YOI (R-3m) by PET-OMAD-S+D3(BJ) (machine-learned potential) => elastic stiffness constant C44 14.31 GPa, νH 0.286
Ga4BAs4Sb (R3m) by MACE-MPA-0 (machine-learned potential) => elastic stiffness constant C44 29.07 GPa, νH 0.297, Vickers hardness predicted by an empirical model 4.673 GPa, polycrystalline longitudinal sound velocity 4.551 km s⁻¹, speed of sound (shear waves, polycrystal) 2.447 km s⁻¹, Debye temperature derived from elastic moduli 286.7 K
SiBr3 (R-3) by PET-OMat-S+D3(BJ) (machine-learned potential) => elastic stiffness constant C44 2.27 GPa, νH 0.258
Al6C3N2 (R-3m) by MACE-MPA-0 (machine-learned potential) => elastic stiffness constant C44 78.01 GPa, νH 0.282, polycrystalline longitudinal sound velocity 10.35 km s⁻¹, speed of sound (shear waves, polycrystal) 5.703 km s⁻¹, Debye temperature derived from elastic moduli 837.6 K
NbRhNi2 (P4/mmm) by PET-OMat-S (machine-learned potential) => elastic stiffness constant C44 124.6 GPa, νH 0.312, polycrystalline longitudinal sound velocity 5.934 km s⁻¹, speed of sound (shear waves, polycrystal) 3.102 km s⁻¹, Debye temperature derived from elastic moduli 436.2 K
CrPt9Au2 (P4/mmm) by DFT (r2SCAN) (remark: doubtful) => elastic stiffness constant C44 69.03 GPa, νH 0.380, polycrystalline longitudinal sound velocity 4.031 km s⁻¹, speed of sound (shear waves, polycrystal) 1.773 km s⁻¹, Debye temperature derived from elastic moduli 239.2 K
TaNbWMo (F-43m) by hybrid DFT (HSE06) => elastic stiffness constant C44 43.35 GPa, νH 0.384, polycrystalline longitudinal sound velocity 4.922 km s⁻¹, speed of sound (shear waves, polycrystal) 2.136 km s⁻¹, Debye temperature derived from elastic moduli 281.7 K
TaPd (P4/nmm) by EAM (force field) (remark: doubtful: it relaxed to a cell whose proportions differ from the given one's by over 8%) => elastic stiffness constant C44 83.32 GPa, νH 0.376
Hg4Se2STe (I-42m) by Stillinger-Weber (force field) => elastic stiffness constant C44 22.56 GPa, νH 0.342, polycrystalline longitudinal sound velocity 3.087 km s⁻¹, speed of sound (shear waves, polycrystal) 1.512 km s⁻¹, Debye temperature derived from elastic moduli 165.3 K
Sc2Rh4Au2B (I4/mmm) by MACE-MPA-0 (machine-learned potential) => elastic stiffness constant C44 41.41 GPa, νH 0.361, polycrystalline longitudinal sound velocity 4.662 km s⁻¹, speed of sound (shear waves, polycrystal) 2.175 km s⁻¹, Debye temperature derived from elastic moduli 294.7 K
TlAgMnSnCl6 (R3) by MACE-MPA-0 (machine-learned potential) => elastic stiffness constant C44 6.25 GPa, νH 0.385, polycrystalline longitudinal sound velocity 3.066 km s⁻¹, speed of sound (shear waves, polycrystal) 1.325 km s⁻¹, Debye temperature derived from elastic moduli 147.2 K
UCuAs2 (P4/nmm) by SevenNet-0 (machine-learned potential) => elastic stiffness constant C44 26.38 GPa, νH 0.383, polycrystalline longitudinal sound velocity 3.766 km s⁻¹, speed of sound (shear waves, polycrystal) 1.640 km s⁻¹, Debye temperature derived from elastic moduli 208.4 K
TiCo4Pt (F-43m) by r2SCAN+rVV10 (remark: doubtful) => elastic stiffness constant C44 87.38 GPa, largest atomic spin magnetic moment 1.876 μB, atomic orbital magnetic moment (most magnetic element) 0.044 μB, νH 0.328, polycrystalline longitudinal sound velocity 5.493 km s⁻¹, speed of sound (shear waves, polycrystal) 2.778 km s⁻¹
Ga6N4PAs (P3m1) by DFT-PBEsol => elastic stiffness constant C44 54.24 GPa, νH 0.273, Vickers hardness predicted by an empirical model 9.989 GPa, polycrystalline longitudinal sound velocity 6.141 km s⁻¹, speed of sound (shear waves, polycrystal) 3.432 km s⁻¹, Debye temperature derived from elastic moduli 468.7 K
Cd5HgS3Se3 (P3m1) by SevenNet-l3i5 (machine-learned potential) => elastic stiffness constant C44 12.51 GPa, νH 0.367, polycrystalline longitudinal sound velocity 3.564 km s⁻¹, speed of sound (shear waves, polycrystal) 1.635 km s⁻¹, Debye temperature derived from elastic moduli 180.2 K
Ta5W4Mo (P4/mmm) by EAM (force field) => elastic stiffness constant C44 115.3 GPa, νH 0.316, polycrystalline longitudinal sound velocity 4.639 km s⁻¹, speed of sound (shear waves, polycrystal) 2.407 km s⁻¹, Debye temperature derived from elastic moduli 313.5 K
Ta2NiSi2 (P4/mbm) by PET-OMat-S (machine-learned potential) => elastic stiffness constant C44 144.2 GPa, νH 0.298, polycrystalline longitudinal sound velocity 5.384 km s⁻¹, speed of sound (shear waves, polycrystal) 2.888 km s⁻¹, Debye temperature derived from elastic moduli 394.8 K
TaTi3P2 (I4mm) by DFT-PBEsol => elastic stiffness constant C44 98.52 GPa, νH 0.280, polycrystalline longitudinal sound velocity 6.513 km s⁻¹, speed of sound (shear waves, polycrystal) 3.602 km s⁻¹, Debye temperature derived from elastic moduli 491.0 K
GeSnTe2 (P4/mmm) by PET-OMat-S (machine-learned potential) => elastic stiffness constant C44 12.72 GPa, νH 0.264, polycrystalline longitudinal sound velocity 3.459 km s⁻¹, speed of sound (shear waves, polycrystal) 1.959 km s⁻¹, Debye temperature derived from elastic moduli 208.6 K
Ni2FeGaN (P4/mmm) by PET-OMat-S (machine-learned potential) => elastic stiffness constant C44 58.04 GPa, νH 0.340, polycrystalline longitudinal sound velocity 6.129 km s⁻¹, speed of sound (shear waves, polycrystal) 3.021 km s⁻¹, Debye temperature derived from elastic moduli 456.3 K
Sc3CoAl3Ge2 (P-62m) by PET-OMat-S (machine-learned potential) => elastic stiffness constant C44 92.06 GPa, νH 0.207, polycrystalline longitudinal sound velocity 6.583 km s⁻¹, speed of sound (shear waves, polycrystal) 4.003 km s⁻¹, Debye temperature derived from elastic moduli 511.4 K
Sc5Bi4S (I4/mmm), keeping the Sc5Sb4S lattice by PET-OMat-S (machine-learned potential) => elastic stiffness constant C44 20.09 GPa, νH 0.311, polycrystalline longitudinal sound velocity 4.019 km s⁻¹, speed of sound (shear waves, polycrystal) 2.105 km s⁻¹, Debye temperature derived from elastic moduli 242.7 K
Ag7Cu (P4/mmm) by EAM (force field) => elastic stiffness constant C44 49.31 GPa, νH 0.365, polycrystalline longitudinal sound velocity 3.863 km s⁻¹, speed of sound (shear waves, polycrystal) 1.779 km s⁻¹, Debye temperature derived from elastic moduli 234.7 K
Pt4AuCu5 (P4/mmm) by EAM (force field) => elastic stiffness constant C44 75.19 GPa, νH 0.372, polycrystalline longitudinal sound velocity 3.853 km s⁻¹, speed of sound (shear waves, polycrystal) 1.739 km s⁻¹, Debye temperature derived from elastic moduli 247.6 K
SrZrSeO6 (P312) by PET-OMat-S (machine-learned potential) => elastic stiffness constant C44 35.75 GPa, νH 0.291, polycrystalline longitudinal sound velocity 5.720 km s⁻¹, speed of sound (shear waves, polycrystal) 3.107 km s⁻¹, Debye temperature derived from elastic moduli 424.0 K
LiAgMoO4 (I-4) by MACE-MPA-0 (machine-learned potential) => elastic stiffness constant C44 14.83 GPa, νH 0.340, polycrystalline longitudinal sound velocity 3.475 km s⁻¹, speed of sound (shear waves, polycrystal) 1.710 km s⁻¹, Debye temperature derived from elastic moduli 222.7 K
Cd2HgSe3 (P3m1) by DFT-PBEsol => elastic stiffness constant C44 12.87 GPa, νH 0.370, polycrystalline longitudinal sound velocity 3.339 km s⁻¹, speed of sound (shear waves, polycrystal) 1.515 km s⁻¹, Debye temperature derived from elastic moduli 166.4 K
Cd6BeS3Te4 (R3m) by PET-MAD-S 1.6 (machine-learned potential) => elastic stiffness constant C44 14.13 GPa, νH 0.344, polycrystalline longitudinal sound velocity 3.626 km s⁻¹, speed of sound (shear waves, polycrystal) 1.770 km s⁻¹, Debye temperature derived from elastic moduli 192.8 K
Sc2PtGa (P4/mmm), on the lattice of Sc2CoGa by DFT (r2SCAN) (remark: doubtful: differences from other cells or methods may come from unequal k-meshes, smearings or other settings) => elastic stiffness constant C44 78.51 GPa
WMnPd4 (P4/mmm) by PET-OMat-S (machine-learned potential) (remark: not the ground state) => elastic stiffness constant C44 83.80 GPa, νH 0.282, polycrystalline longitudinal sound velocity 4.018 km s⁻¹, speed of sound (shear waves, polycrystal) 2.215 km s⁻¹, Debye temperature derived from elastic moduli 296.8 K
Li3SbSSe3 (R3m) by SevenNet-0 (machine-learned potential) => elastic stiffness constant C44 5.70 GPa, νH 0.228, polycrystalline longitudinal sound velocity 2.125 km s⁻¹, speed of sound (shear waves, polycrystal) 1.262 km s⁻¹, Debye temperature derived from elastic moduli 131.1 K
Co3Sb (Pm-3m) by vdW-DF-cx => elastic stiffness constant C44 141.6 GPa, νH 0.271, polycrystalline longitudinal sound velocity 6.042 km s⁻¹, speed of sound (shear waves, polycrystal) 3.388 km s⁻¹, Debye temperature derived from elastic moduli 484.8 K